Computed values

Formula & Space group & Case & Functional & Remark & Result \\
\hline
ZnBaOTe & Cmcm & (010) facet & r2SCAN+rVV10 & - & surface energy γ 0.4 J/m^2 \\
CaLaGa2 & Amm2 & - & r²SCAN & - & enthalpy of formation -0.6 eV/atom \\
Co$_{8}$ScPr$_{3}$As$_{8}$ & P4/mmm & - & r²SCAN & - & volumetric mass density 7.83 g/cm³; energy relative to competing phases 90 meV atom⁻¹; electronic density of states at the Fermi level N(E$_{F}$) 0.41 per eV per atom \\
PbAg$_{2}$GeSe$_{4}$ & I222 & - & HSE06 & - & calculated minimum vertical gap between the valence and conduction bands 1.03 eV; calculated E$_{g}$ (with SOC) 0.11 eV \\
ZnLa$_{2}$BaO$_{5}$ & I4/mcm & gap: HSE06, wavelength: 589, thickness: 500 & r2SCAN with independent particles and HSE06's gap, where absorption reaches 1 per μm & by direct transitions alone, 0.71 eV above the indirect gap & threshold energy hν for an absorption coefficient of 1 per micron 5.38 eV \\
Na$_{2}$KSb & Fm-3m & (331) facet & r2SCAN+rVV10 & - & surface energy γ 0.5 J/m^2 \\
HfSiSe & P4/nmm & (001) surface & r²SCAN & - & surface energy γ 0.1 J/m^2 \\
Fe$_{7}$Ca$_{2}$O$_{11}$ & C2/m & - & r2SCAN+rVV10 & - & maximum magnetic moment on an individual atom 3.59 μB; saturation magnetization 0.00 T; absolute spin polarisation at the Fermi level 0.00 %; E(lowest non-FM order) − E(FM) -112 meV per magnetic atom \\